Calculated properties

Formula  Space group  Case  Theory  Result
CoGaNa2O4  P-3m1  pressure: 5 GPa  MACE-MPA-0 (machine-learned potential)  volume 10.1 Å³ per atom
GeSc2Se2Te2  I-4m2  +1.6% equibiaxial strain in (001)  MS2  calculated band gap 0.46 eV